- C9H13NO6S (space group P21): r2SCAN+rVV10 magnitude of the S quadrupole coupling constant 3.49 MHz, position of the highest-frequency peak in the sulfur NQR spectrum 1.82 MHz